Computed values

Sc3Y2InAl3N9 [#157] | PET-OMAD-S (machine-learned potential) | heat of formation: -1.4 eV atom⁻¹
Sr2TiRuO6 [#123] | GGA-PBEsol | cell volume per atom: 12 Å^3/atom
Y3BiCl12 [#229] | PET-MAD-S 1.6 (machine-learned potential) | heat of formation: -2.2 eV atom⁻¹
Li4CaMgSi2 [#160], (11-20) surface, 6.7 Å film | GGA-PBEsol | avg. NN distance r_NN: 2.620 Å | distance between the top and bottom atomic planes of the slab: 5.994 Å | minimum atomic pair distance r_min: 2.372 Å